DFT results

DFT-PBE run on CsHg4Cl5 [No. 139] finished: enthalpy of formation = -0.70 eV/atom
r²SCAN+rVV10 run on RuTcBr6 [No. 162] finished: enthalpy of formation = -0.49 eV/atom
DFT-r2SCAN run on Ba2CrP2 [No. 72] finished: enthalpy of formation = -0.97 eV/atom
DFT-r2SCAN run on Mn3Fe2Se6 [No. 25] finished: enthalpy of formation = -0.64 eV/atom
DFT-r2SCAN run on Ti5CrSb2 [No. 115] finished: enthalpy of formation = -0.36 eV/atom
DFT-r2SCAN run on CaMn3TiO8 [No. 8] finished: enthalpy of formation = -2.55 eV/atom
DFT-r2SCAN run on NaIrSbO6 [No. 13] finished: enthalpy of formation = -1.23 eV/atom
DFT-PBEsol run on ScBeCH [R-3m] finished: enthalpy of formation = -0.54 eV/atom
r²SCAN+U+rVV10 run on TlCrF3 [P3121] finished: enthalpy of formation = -2.41 eV/atom
DFT-r2SCAN run on BeAl2C2 [No. 164] finished: enthalpy of formation = 0.18 eV/atom
r²SCAN+U run on NaFe(SeO4)2 [C2/m] finished: enthalpy of formation = -1.20 eV/atom
DFT-r2SCAN run on alpha-hexacelsian (BaAl2Si2O8) finished: enthalpy of formation = -3.27 eV/atom [lab value: BaAl2Si2O8 (phase not stated): formation enthalpy -4222.1 kJ/mol, or -3.3661 eV/atom (298 K)]
DFT-r2SCAN run on InTiF6 [Imma] finished: enthalpy of formation = -3.19 eV/atom
PBE+U run on V2O3F [No. 7] finished: enthalpy of formation = -2.62 eV/atom
DFT-r2SCAN run on NaInPb2 [P4/mmm] finished: enthalpy of formation = -0.15 eV/atom
r²SCAN+U run on NiMnTiO4 [No. 74] finished: enthalpy of formation = -2.36 eV/atom
r²SCAN+rVV10 run on (AsClF2)(AsCl2F) [P1] finished: enthalpy of formation = -1.56 eV/atom
DFT-PBE run on Cs6CdP2Te [No. 166] finished: enthalpy of formation = -0.56 eV/atom
DFT-r2SCAN run on LiNd [No. 221] finished: enthalpy of formation = 0.14 eV/atom
DFT-r2SCAN run on K2FeIO6 [No. 164] finished: enthalpy of formation = -1.12 eV/atom
DFT-r2SCAN run on LiLaSnP2 [No. 11] finished: enthalpy of formation = -0.93 eV/atom
DFT-HSE06 run on CaCu4P2 [No. 166] finished: enthalpy of formation = -0.50 eV/atom
DFT-HSE06 run on MnCuP [Pnma] finished: enthalpy of formation = -0.43 eV/atom
DFT-PBE run on Lu3O4Cl [No. 166] finished: enthalpy of formation = -3.25 eV/atom